Calculated properties

cubic FeGaPb (F4̄3m, no. 216) by vdW-DF-cx (remark: not the ground state) => ΔHf 0.42 eV per atom
trigonal HgMg₃S₂Te₂ (P3m1, no. 156) by HSE06 => ΔHf -1.01 eV per atom
trigonal Al₆As₅Sb (P3m1, no. 156) by LDA (remark: doubtful: it includes the strain energy of another functional's geometry) => ΔHf -0.39 eV per atom
tetragonal Ge₃Ir₂Pd (P4/mmm, no. 123) by PET-OMat-S (machine-learned potential) => ΔHf -0.08 eV per atom
orthorhombic Al₃CuRh₂ (Cmmm, no. 65) by HSE06 => ΔHf -0.95 eV per atom
cubic Fe₄HfMg (F4̄3m, no. 216) by PET-OMat-S (machine-learned potential) => ΔHf -0.16 eV per atom
hexagonal ordered MoSe₁.₅Te₀.₅ (P6̄m2, no. 187) by LDA (remark: doubtful: it includes the strain energy of another functional's geometry) => ΔHf -0.55 eV per atom
rhombohedral ordered AlSe₀.₅S₀.₅ (R3m, no. 160) by SCAN+rVV10 (remark: doubtful: it relaxed to a cell whose proportions differ from the given one's by over 8%) => ΔHf -0.60 eV per atom